Calculated properties

InGaZnO<sub>4</sub> in a low-density amorphous state at 5.53 g/cm³, O atom (of a hydroxyl; neighbours In at 2.13 Å (which has 5 O), In at 2.16 Å (6 O); H at 0.982 Å; 0.98 Å from the defect) at interstitial H (charge -1; as a hydroxyl; nearest metals Zn at 2.3 Å, In at 2.5 Å, In at 2.6 Å, In at 3.0 Å and Ga at 3.5 Å) | HSE06 on r²SCAN geometries (remark: such values missed their lab check; a learned potential made the glass; metals trap two of the electrons, and in HSE06 such forms are almost never as stable as charge +1; includes a lasting rearrangement of the glass) | ¹⁷O QCC (C_Q): -5.47 MHz | quadrupolar asymmetry parameter η<sub>Q</sub>: 0.85
aqueous cleavage of the Si-N bond of Si(SiH3)(NH2)2-NHSiH3 (a cluster model of silicon-rich nitride) by OH⁻, 1 M etchant, 3 more waters treated explicitly, associative channel | r²SCAN-D4/SMD//B3LYP-D4 (remark: this method missed its lab check) | ΔG<sub>RC</sub> relative to isolated reactants (T = 25 °C): 26.7 kJ mol⁻¹ | ΔG‡(TS1) vs. separated reactants (Si–O formation, 25 °C): 45.8 kJ mol⁻¹ | relative Gibbs energy of the intermediate adduct (25 °C, separated reactants taken as zero): 20.5 kJ mol⁻¹ | G<sub>rel</sub> of transition state 2 (H transfer and Si–N bond rupture, 25 °C, zero at the isolated reactants): 39.9 kJ mol⁻¹ | G(product complex) − G(separated reactants) at 25 °C: -30.1 kJ mol⁻¹
step from cyclo[C(CHCH)CHCHCHCHCH]* and O* (initial state) to cyclo[C(CHC)CHCHCHCHCH]* and OH* (final state) on the Ru(10-11) facet | harmonic transition-state theory on r²SCAN+rVV10//rev-vdW-DF2 (remark: the same calculation in rev-vdW-DF2 missed its lab check on barriers) | log10 of the forward rate constant in s⁻¹ at 200 °C, per site at unit coverages: -0.2 | log10 of the forward rate constant in s⁻¹ at 300 °C, per site at unit coverages: 2.1 | log10 of the forward rate constant in s⁻¹ at 400 °C, per site at unit coverages: 3.7 | lg(k<sub>rev</sub>/s⁻¹) at 300 °C, site-normalised, unit coverages: 2.7
F-terminated m-ZrO<sub>2</sub>(-111) (18.0 F nm⁻²), reaction Zr(acac)* + F* + Hacac(g) → Zr(acac)2* + HF(g) at a top Zr atom (originally bonded to already come out onto the surface, 6.4 Å from its site, and has 6 F), reconstructed surface, 1.33 nm² cell | r²SCAN+rVV10 (remark: not checked against measurements; crowded by its periodic images; includes a rearrangement of the surface; the surface has many rebuilt forms, and lower ones may exist; the surface is metastable, as it has a lower form) | ligand-uptake reaction energy: -0.70 eV